First-principles data

Calculations on C5 Nb1 Ta2 Ti2 (Cm, no. 8) with GGA-PBE yield a DOS within ~0.4 eV of E_F of 0.313 states/eV per atom. Calculations on alpha-germanium with GGA-PBE yield a DOS within ~0.4 eV of E_F of 0.042 states/eV per atom. With DFT-LDA, we obtain for ordered Si0.125Ge0.875 (R3, no. 146) a DOS within ~0.4 eV of E_F of 0.108 states/eV per atom and a mixing energy relative to Ge and Si in the R-3 structure of 8.570 meV per atom. Calculations on ordered NbWSe3.5Te0.5 (Cm, no. 8) with r2SCAN+rVV10 (remark: doubtful) yield a DOS within ~0.4 eV of E_F of 0.430 states/eV per atom. With r2SCAN+D3(BJ), we obtain for W2Mo2SeTe7 (Pm) a DOS within ~0.4 eV of E_F of 0.246 states/eV per atom. With r²SCAN, we obtain for Ag1 Al5 Ti2 (P2, no. 3) a DOS within ~0.4 eV of E_F of 0.612 states/eV per atom. With DFT-LDA, we obtain for Ni1 Si4 Ti3 (Pm, no. 6) a DOS within ~0.4 eV of E_F of 0.583 states/eV per atom. With LAK, we obtain for D023 zirconium trialuminide (remark: doubtful) a DOS within ~0.4 eV of E_F of 0.225 states/eV per atom. Calculations on tungsten disilicide (Fmmm, no. 69) with SCAN yield a DOS within ~0.4 eV of E_F of 0.100 states/eV per atom. With GGA-PBE, we obtain for neutral Vac_Ag in Ag2 Al1 Li1 (Fm-3m, no. 225) (32-atom cell) a DOS within ~0.4 eV of E_F of 0.297 states/eV per atom. With GGA-PBE, we obtain for Hg substituting for Al (next to 4 N) in Ga2Al2N3As (P3m1) (1 in 8) a DOS within ~0.4 eV of E_F of 0.081 states/eV per atom. Calculations on vanadium diboride (Cmmm, no. 65) with GGA-PBEsol yield a DOS within ~0.4 eV of E_F of 0.402 states/eV per atom.